DFT results

LDA run on tetragonal Rb₄HfTe₄ [I4̄2m, tetragonal], P replacing Te (PTe), site fraction 1/16 finished: computed widest band gap in the vicinity of the Fermi level = 1.777 eV, computed occupied-unoccupied gap = 0.039 eV
HSE06 run on tetragonal CdZnO₂ [P4̄m2, tetragonal], Al replacing Zn (AlZn), site fraction 1/8 finished: computed widest band gap in the vicinity of the Fermi level = 1.258 eV, computed occupied-unoccupied gap = 0.000 eV